Calculated properties

When BeWO$_4$ in I4$_1$/amd is calculated with r²SCAN, the energy of formation is -2.4 eV/atom. When CaHg$_2$ in P6/mmm is calculated with r²SCAN, the shear modulus is 20 GPa and the Young's modulus is 53 GPa. We ran r²SCAN on ordered Ga$_{0.5}$Al$_{1.5}$O$_3$ in Cm (temperature: 300, grain: 20) and found that its lattice thermal conductivity along c at 300 K by the Boltzmann equation in r2SCAN is 23.10 W/(m K). When an YNb$_3$O$_6$(11$\bar{2}$2) slab in P6$_3$22 is calculated with r²SCAN (remark: may be polar), the surface energy is 1.9 J/m2.